DFT results

Task: estimate the HSE06 on r²SCAN+rVV10 geometries result for (Y, Gd)-codoped Hf0.5Zr0.5O2 in the antipolar Pbca structure (3.12% and 3.12% cation substitution, respectively, with compensating vacancies at 1.56% of O sites) (stress-free, one quasi-random Hf15Zr15YGdO63 cell) (remark: not checked against measurements).
Answer: ΔE vs. Pca2_1 -6.6 meV per formula unit

Task: estimate the r2SCAN meta-GGA result for an O atom (bonded to 2 In and 1 Ga; 2.26 Å from the defect) at interstitial H (charge -1; as a hydroxyl; nearest metals Ga at 2.4 Å, In at 2.6 Å, Ga at 2.9 Å, Ga at 3.0 Å and Ga at 3.1 Å) in amorphous In-Ga oxide (In:Ga = 1:1) (remark: not checked against measurements; a learned potential made the glass; metals trap two of the electrons, and in HSE06 such forms are almost never as stable as charge +1; includes a lasting rearrangement of the glass; without the cell's charged background, about 0.2 eV higher per unit of positive charge; with the core hole its sign may differ).
Answer: O 1s binding energy shift without final-state effects, relative to the O average in the defect-free film 0.26 eV and O 1s BE shift (initial state only, same atom, defective minus pristine) 0.26 eV

Task: estimate the rev-vdW-DF2 result for B2 adsorbed on Rh(111).
Answer: net atoms-in-molecules (AIM) charge of the adsorbate 0.35 e, ΔWF on adsorption, 1.01 nm² per adsorbate 0.05 eV and upper end of the adsorbate's harmonic vibrational spectrum 837 cm⁻¹

Task: estimate the r²SCAN+rVV10 result for HfF4 on β-Si3N4(0001) with surface coverages of 6.0 NH2/nm² and 6.0 NH/nm² (coverage 0.67 per nm², intact) (remark: not checked against measurements).
Answer: energy of adsorption, negative when adsorption is favorable -1.62 eV

Q: What does RPBE//rev-vdW-DF2 give for the reaction Al(CH3)2Cl* → Al(CH3)Cl* + CH3* on Al-terminated θ-CuAl2(001) precovered with 2.2 acac per nm² (1.83 nm² cell, acac: acetylacetonate) (remark: the layer has a lower arrangement that the search missed; the surface itself rearranges; it binds differently on the clean surface; the clean surface's cell may differ in width)?
A: The ΔE_a,app (covered − clean), with gas-phase reference states is 1.41 eV.

Q: What does transition-state theory on rev-vdW-DF2//r²SCAN+rVV10 give for the reaction O-H* + RuCp2 → O-Ru(C5H5)* + CpH (first ligand exchange) on alpha-cristobalite SiO2 (101) surface, single silanol coverage 4.9 /nm² (1.63 nm² cell) (remark: r2SCAN+rVV10 missed its lab check on barriers; the products lie above the transition state)?
A: The log10 of the rate constant in s⁻¹ from the adsorbed state at 100 °C is -9.9, the log10 of the rate constant in s⁻¹ from the adsorbed state at 200 °C is -5.1, the log10 of the rate constant in s⁻¹ from the adsorbed state at 300 °C is -2.0 and the log10 of the rate constant in s⁻¹ from the adsorbed state at 400 °C is 0.1.

Q: What does LAK + Boltzmann transport with a constant mean free path give for H1 Si3 Y5 (space group P63/mcm, no. 193) (r2SCAN structure) (remark: the same calculation in r2SCAN missed its lab check; a lower, magnetic state may exist; the mean Hall coefficient's sign depends on the scattering that is assumed; so anisotropic that a polycrystal's value can lie far from the mean)?
A: The weak-field ordinary Hall coefficient at 295 K with the magnetic field along the a axis is -9.23 ×10⁻¹⁰ m³/C, the weak-field ordinary Hall constant at 295 K for a c-axis field (positive if hole-like) is 28.0 ×10⁻¹⁰ m³/C and the ordinary R_H at 295 K (low-field limit, directional average, negative if electron-like) is 3.17 ×10⁻¹⁰ m³/C.

Task: estimate the r2SCAN meta-GGA result for polar orthorhombic (Pca21) Hf0.5Zr0.5O2 with Sn on 6.25% of the cation sites and uncompensated vacancies on 1.56% of the O sites (stress-free, one quasi-random Hf15Zr15Sn2O63 cell) (remark: not checked against measurements).
Answer: B_VRH 189 GPa and Hill-averaged shear modulus 103 GPa

Q: What does LAK on r²SCAN geometries give for an O atom (bonded to 3 In and 1 Zn; 2.39 Å from the defect) at interstitial H (charge -1; as H on metal; nearest metals Ga at 1.6 Å, In at 2.5 Å, In at 2.8 Å, In at 3.1 Å and Ga at 3.2 Å) in InGaZnO4 in the amorphous phase (remark: such values missed their lab check; a learned potential made the glass; usually not the lowest form at this charge)?
A: The ¹⁷O quadrupole coupling constant (C_Q) is -2.48 MHz.

Task: estimate the r²SCAN-D4/SMD//B3LYP-D4 result for HF2⁻-induced rupture of the Si–H bond of Si(OH)F2-H in aqueous media (3 further explicit waters, etchant at 1 mol/L, associative path) (remark: this method missed its lab check).
Answer: effective activation Gibbs energy at 25 °C (maximum rise above the lowest preceding minimum, reactants and off-path minima included) 39.6 kJ/mol and log₁₀(k_TST/s⁻¹) per bond (25 °C, [etchant] = 1 M) 5.8

Q: What does r2SCAN meta-GGA give for a Zn atom (bonded to 4 O; 2.74 Å from the defect) at an O vacancy (charge +2; the missing O was bonded to 2 In and 2 Zn; nearest metals Zn at 2.1 Å, In at 2.1 Å, In at 2.5 Å, Zn at 2.7 Å and Zn at 3.3 Å) in amorphous In-Ga-Zn-O (In:Ga:Zn = 1:1:2) (remark: not checked against measurements; a learned potential made the glass; without the cell's charged background, about 0.2 eV higher per unit of positive charge; with the core hole its sign may differ)?
A: The Zn 1s binding energy shift without final-state effects, relative to the Zn average in the defect-free film is 0.38 eV and the Zn 1s BE shift (initial state only, same atom, defective minus pristine) is 0.36 eV.

Task: estimate the HSE06-D3(BJ)//r²SCAN+rVV10 result for the reaction O-H* + Sn(NMe2)4 → O-Sn(NMe2)3* + HNMe2 (first ligand exchange) on hydroxylated cubic bixbyite In2O3(111) with 3.4 bridging OH groups per nm² (1.78 nm² cell) (remark: not checked against measurements).
Answer: adsorption energy prior to reaction, negative for binding -1.96 eV, ΔE_rxn from the separated reactants to the separated products -2.11 eV, E(adsorbed products) − E(separated reactants), before desorption -2.43 eV and desorption energy of the gaseous product 0.32 eV

Q: What does r²SCAN+rVV10 give for a phosphorus substitutional on molybdenum (P_Mo) in 2H-molybdenum ditelluride (space group P63/mmc, no. 194) (remark: the spin is unsure)?
A: The number of unpaired spins in charge state 0 is 1, the number of unpaired spins in charge state -1 is 0.0 and the on-site magnetic moment of P in the 0 charge state, integrated over the PAW sphere is -0.01 μB.

Q: What does rev-vdW-DF2 give for BO* on Si-terminated NiSi2(111) (remark: this method missed its lab check)?
A: The E_form (ref. BH3(g), H2O(g), H2(g)) is -1.34 eV.

Task: estimate the r²SCAN+rVV10 result for PbZrO3 (4H) (stress-free) (remark: not checked against measurements; the 4H hexagonal cell's phonons weren't tested).
Answer: excess energy over the perovskite form 457.8 meV per formula unit

Task: estimate the r²SCAN + defect scattering theory result for a silicon substitutional on aluminum (Si_Al) in Al1 Cu1 (space group C2/m, no. 12) (the 4i Al site whose nearest neighbor is Cu at 2.43 Å, cell with β = 125°) (remark: not checked against measurements).
Answer: isotropic average of the dilute-limit defect resistivity per at.% 2.01 μΩ cm per at.%, specific residual resistivity along the a axis (dilute limit) 2.67 μΩ cm per at.%, b-axis residual resistivity per atomic percent in the dilute limit 1.48 μΩ cm per at.% and c-axis residual resistivity per atomic percent in the dilute limit 1.77 μΩ cm per at.%

Q: What does LAK + Boltzmann transport with a constant relaxation time give for Pd13 Tl9 (space group P-3m1, no. 164) (r2SCAN structure) (remark: the same calculation in r2SCAN missed its lab check on Hall coefficients for a constant mean free path; a component's sign depends on the scattering that is assumed)?
A: The weak-field ordinary Hall coefficient at 295 K with the magnetic field along the a axis is -8.32 ×10⁻¹⁰ m³/C, the weak-field ordinary Hall constant at 295 K for a c-axis field (positive if hole-like) is -1.26 ×10⁻¹⁰ m³/C and the ordinary R_H at 295 K (low-field limit, directional average, negative if electron-like) is -5.97 ×10⁻¹⁰ m³/C.

Q: What does HSE06 on r²SCAN+rVV10 geometries give for a polar o-phase (Pca21) Hf0.5Zr0.5O2 (001) film with 6 layers of metal ions and vacuum on both sides (polar axis c, Hf and Zr in alternate planes, with 2 NH3 taken up on each face per 26 Å² cell, faces named by its polarization as cut) (remark: not checked against measurements; the film left that phase as it relaxed, and what it became depends on the search)?
A: The surface excess energy per unit area relative to the parent crystal and gaseous NH3 at 0 K, averaged over both sides is 0.643 J/m^2 and the excess energy over the bulk monoclinic (P21/c) polymorph and free NH3 molecules at 0 K is 244.1 meV per cation.

Task: estimate the B2GP-PLYP-D3(BJ)//ωB97X-D3(BJ) result for the gas-phase dissociative electron attachment e⁻ + Ni(MeCp)(allyl) → Ni(allyl)⁻ + MeCp (remark: not checked against measurements).
Answer: thermodynamic energy threshold E_thr at 0 K 3.62 eV

Task: estimate the RPBE//rev-vdW-DF2 result for an adlayer of SiCl on Si-terminated PtSi(011) (axes b < a < c) (1.58 nm² cell) (remark: not checked against measurements; lies above a mixture of thinner and denser layers in rev-vdW-DF2).
Answer: average formation energy per adsorbate at a coverage of 5.1 nm⁻², relative to gas-phase SiH4, HCl and H2 -0.71 eV

Task: estimate the B3LYP-D4/C-PCM with no outer waters result for [Sn(H2O)6]⁴⁺ in aqueous solution (octahedral, singlet).
Answer: highest ν_harm 3710 cm⁻¹

Task: estimate the PBEsol on HSE06 geometries result for a vacancy of Mg next to interstitial H in MgO (space group Fm-3m) (charge 0, spin 1/2, about C4v symmetry) (remark: HSE06, which gave the structure, may spread the hole too far).
Answer: net unpaired spin on all hydrogen atoms combined 0.00 electrons, net unpaired spin on all magnesium atoms combined -0.01 electrons and net unpaired spin on all oxygen atoms combined 1.01 electrons

Q: What does PBE0-D3(BJ)//ωB97X-D3(BJ) give for the gas-phase ion-pair formation e⁻ + IrCp(OH2) → Ir(OH2)⁺ + Cp⁻ + e⁻ (remark: not checked against measurements; includes a large, rough spin-orbit shift; a ground state's spin is unsure)?
A: The thermodynamic energy threshold E_thr at 0 K is 9.03 eV.

Task: estimate the r²SCAN + a Boltzmann size-effect model result for B3 Nb2 (space group Cmcm, no. 63) ((111) top surface, current along [10-1], single crystal with fully diffuse surfaces) (remark: not checked against measurements; its bulk resistivity comes from a calculation that missed its lab check).
Answer: ρ(295 K) of a square wire, w = h = 5 nm 24.9 uOhm cm, ρ(295 K) of a square wire, w = h = 10 nm 17.6 uOhm cm and ρ(295 K) of a square wire, w = h = 20 nm 13.9 uOhm cm